First-principles data

* tetragonal Co$_2$FeNi (space group P4/mmm): DFT-PBEsol formation energy from the elements -0.02 eV atom⁻¹
* Sn2Ge2S4Se3Te (space group P3m1), 2 + 2 superlattice: PBE+D3(BJ) DOS within ~0.4 eV of E$_F$ 0.255 states/eV per atom
* trigonal CuNiRh (space group P3m1): PET-OMat-S (machine-learned potential) c$_{44}$ 70.70 GPa, ω$_{max}$(Γ) of the simulation cell 253.4 cm-1, ν$_H$ 0.302, longitudinal sound velocity v$_l$ (polycrystalline) 5.416 km/s, transverse elastic wave velocity in the polycrystal 2.886 km/s, Debye temperature (elastic) 413.9 K
* w-aluminum nitride: mBJ calculated electronic band gap 5.34 eV [observed: band gap = 6.2 eV (wurtzite, 298 K)]